First-principles data

Compound	System	Method	Remark	Isotropic ⁷³Ge hyperfine coupling a [MHz]	Axial ⁷³Ge hyperfine coupling b (A∥ = a + 2b) [MHz]
diamond-cubic germanium	B on a lattice site paired with S on a lattice site, at the measured lattice, charge 0, spin 1/2, about Cs symmetry, nucleus: Ge with 4 Ge at 2.44 to 2.45 Å, 6.1 Å from the atom with the most spin	PBEsol on HSE06 geometries	the isotropic part lacks core polarization	-10.8	-1.02